Crystal & Space group & Case & Theory & Result & observed \\
\hline
Na2AgO2 & Immm & - & r²SCAN & volume 14.7 Å³ per atom & - \\
CaBeCO2F4 & C2 & - & r²SCAN & volume 14.2 Å³ per atom & - \\
ScZnAl & P63mc & - & r²SCAN & volume 17.9 Å³ per atom & - \\
inverse spinel NiFe2O4 & Imma & transition: Curie & r2SCAN linear response, Monte Carlo & TC from linear-response Jij 878 K & NiFe2O4 (trevorite, Fd-3m): Curie temperature = 585 °C \\